DFT results

Compound; Space group; Functional; Remark; Excess enthalpy over a mechanical mixture of Fmmm Ta₄Au and Fmmm Nb₄Au [meV atom⁻¹]
orthorhombic Ta₅Nb₃Au₂; Amm2; r2SCAN+SOC; doubtful: it includes the strain energy of another functional's geometry; -4.703